Simulation summary

compound; theory; result
Pnnm OsAs2(010) with a Pm-3m LaAlO3(110) overlayer; r2SCAN+rVV10; "work of separation W_sep 1.41 J m⁻²; shortest film–substrate distance 2.26 Å; dipole-induced potential shift at the interface -0.74 eV"
P-4m2 Si3Ge(112) [diamond structure (110)] on P-4m2 InGaP2(100) [zincblende (110)], fit 2; r2SCAN+rVV10; "ideal work of separation 2.45 J m⁻²; shortest cross-interface distance d_min 2.28 Å; dipole-induced energy shift at the interface 0.04 eV"